Simulation summary

| compound | symmetry | functional | result |
|---|---|---|---|
| NaCl-type scandium bismuthide | - | PBEsol, fully quasi-harmonic | mean linear thermal expansion at 300 K in the full quasi-harmonic approximation by PBEsol 12.6 10⁻⁶/K |
| skutterudite Pt₄UGe₁₂ | - | PBEsol | mean linear thermal expansion at 300 K in the full quasi-harmonic approximation by PBEsol 11.2 10⁻⁶/K; share of the positive part of the expansion at 300 K that modes with a negative Grüneisen parameter cancel, by PBEsol 4 % |
| BeZrSi | P6₃/mmc | PBEsol, fully quasi-harmonic | mean linear thermal expansion at 300 K in the full quasi-harmonic approximation by PBEsol 7.3 10⁻⁶/K |
| NiScNdAs₂ | P6₃mc | PBEsol | mean linear thermal expansion at 300 K in the full quasi-harmonic approximation by PBEsol 11.0 10⁻⁶/K; share of the other modes' expansion at 300 K that stiffening modes cancel, by PBEsol 0.0 % |
| ordered Zr₀.₅Ti₀.₅N | R3̄m | PBEsol | mean linear thermal expansion at 300 K in the full quasi-harmonic approximation by PBEsol 7.4 10⁻⁶/K; share of the other modes' expansion at 300 K that stiffening modes cancel, by PBEsol 0.0 % |
| RuYSi₃ | I4mm | PBEsol | mean linear thermal expansion at 300 K in the full quasi-harmonic approximation by PBEsol 9.5 10⁻⁶/K; share of the other modes' expansion at 300 K that stiffening modes cancel, by PBEsol 1 % |
| Pb₂Tl₄TmNa | I4/mmm | PBEsol, fully quasi-harmonic | mean linear thermal expansion at 300 K in the full quasi-harmonic approximation by PBEsol 31.3 10⁻⁶/K |
| Na3W4O12 | Im-3 | PBEsol | mean linear thermal expansion at 300 K in the full quasi-harmonic approximation by PBEsol 9.8 10⁻⁶/K; share of the other modes' expansion at 300 K that stiffening modes cancel, by PBEsol 2 %; thermal pressure coefficient from 300 to 1000 K by PBEsol 4.78 MPa/K |
| AcLaC₄ | C2/m | PBEsol, fully quasi-harmonic | mean linear thermal expansion at 300 K in the full quasi-harmonic approximation by PBEsol 10.2 10⁻⁶/K |
| W₃Nb | Fm3̄m | PBEsol, fully quasi-harmonic | mean linear thermal expansion at 300 K in the full quasi-harmonic approximation by PBEsol 4.7 10⁻⁶/K |
| yttrium sulfide | R3̄c | PBEsol, fully quasi-harmonic | mean linear thermal expansion at 300 K in the full quasi-harmonic approximation by PBEsol 6.1 10⁻⁶/K |
| SrAu4In2 | I4/mmm | PBEsol | mean linear thermal expansion at 300 K in the full quasi-harmonic approximation by PBEsol 35.4 10⁻⁶/K; share of the other modes' expansion at 300 K that stiffening modes cancel, by PBEsol 0.0 %; mismatch with 21 × 10⁻⁶/K of the mean linear thermal expansion at 300 K by PBEsol 3.6 10⁻⁶/K |
| Bi₃Th₅Sb | P6₃/mcm | PBEsol | mean linear thermal expansion at 300 K in the full quasi-harmonic approximation by PBEsol 10.9 10⁻⁶/K; share of the other modes' expansion at 300 K that stiffening modes cancel, by PBEsol 0.0 %; mismatch with 8 × 10⁻⁶/K of the mean linear thermal expansion from 300 to 1000 K by PBEsol 2.6 10⁻⁶/K |
| SrPmAlO4 | I4mm | PBEsol, fully quasi-harmonic | mean linear thermal expansion at 300 K in the full quasi-harmonic approximation by PBEsol 12.7 10⁻⁶/K |
| ThNd₃N₄ | Pm3̄m | PBEsol | mean linear thermal expansion at 300 K in the full quasi-harmonic approximation by PBEsol 8.9 10⁻⁶/K; share of the other modes' expansion at 300 K that stiffening modes cancel, by PBEsol 0.0 % |
| InMgLi₂ | Fm3̄m | PBEsol | mean linear thermal expansion at 300 K in the full quasi-harmonic approximation by PBEsol 41.0 10⁻⁶/K; share of the other modes' expansion at 300 K that stiffening modes cancel, by PBEsol 0.0 % |